First-principles data

cubic Rb2SeBr6 (No. 225) was studied in hybrid DFT (HSE06), where its calculated least direct gap equals 2.61 eV.

Within GW (G₀W₀@HSE06), tetragonal BaC2 (No. 139) is found to have a calculated band gap of 4.27 eV.

Within r2SCAN+rVV10, RbAu3S2 (P-3m1) is found to have a calculated band gap of 1.84 eV.

Within DFT (r2SCAN), MnFeS2 (P-42c) is found to have a net moment of 0.25 μB per atom.

tetragonal BaSrHf2N4 (No. 99) was studied in G0W0 with spin-orbit coupling, where its calculated band gap equals 2.50 eV.

Within DFT-PBE, tetragonal Heusler Rh2FeSn is found to have a density of 10.36 g/cm³, an energy above competing phases of -25 meV/atom, a cohesive energy of 5.17 eV/atom and a states at Fermi level of 0.58 per eV per atom.

Mg3OI4 (Ima2) was studied in DFT-PBE, where its density equals 2.98 g/cm³, its energy above competing phases equals 99 meV/atom and its cohesive energy equals 2.98 eV/atom.

Within DFT-PBE, B2 ZrCu is found to have a density of 7.33 g/cm³, an energy above competing phases of 52 meV/atom, a cohesive energy of 4.98 eV/atom and a states at Fermi level of 1.33 per eV per atom. In experiments on ZrCu (amorphous), the density is 7.404 g/cm³.

tetragonal Ta3Rh4Sn (No. 123) was studied in DFT-PBE, where its volume equals 16.1 Å³ per atom.

ThNi9Si4 (I4/mcm) was studied in DFT (r2SCAN), where its net moment equals 0.00 μB per atom.

Within DFT-PBE, CsCrCl4 (C2/c) is found to have an energy of formation of -1.49 eV per atom.

Within r2SCAN+U, monoclinic Mn2O(AsO4) (No. 15) (remark: the magnetic order is undecided) is found to have a net moment of 0.12 μB per atom.